Simulation summary

Hf1 N3 Nb1 Zr1 [I4mm], +2% biaxial (110) strain at constant perpendicular cell length
functional: DFT-r2SCAN
energy relative to the unstrained cell: 18.20 meV/atom
mean in-plane stress, positive in tension: 12.43 GPa

Ni6 Ta1 W1 [P6̄m2], -0.8% isotropic strain within the (0001) plane
functional: PET-OMat-S (machine-learned potential)
energy relative to the unstrained cell: 2.368 meV/atom
mean in-plane stress, positive in tension: -3.974 GPa